DD-RSH-CAM predicts that the point defect Ni(Cu) in BeCu2SiTe4 in I-42m has a transition level above valence band (+1/0) of 0.54 eV and a transition level below conduction band (+1/0) of 0.40 eV.
r2SCAN+rVV10 with HSE06 band edges gives interstitial H in Zn2TeSe in Cm a transition level above valence band (+1/-1) of 1.06 eV and a transition level below conduction band (+1/-1) of 1.04 eV.